DFT results

With ωB97M-V//ωB97X-D3(BJ), we obtain for gaseous Hf(NMe2)3(OSiH3) (name: tris(dimethylamido)(siloxo)hafnium) (remark: the ion is at best metastable) a Hf 5d weight in the excess-electron MO of the relaxed anion of 47 %, a Hf 6s weight in the excess-electron MO of the relaxed anion of 26 %, a N 2p weight in the excess-electron MO of the relaxed anion of 5 %, a fraction of the relaxed anion's excess-electron orbital outside the occupied free-atom shells of 12 % and a √⟨r²⟩ of the excess-electron orbital at the anion's equilibrium structure of 2.1 Å.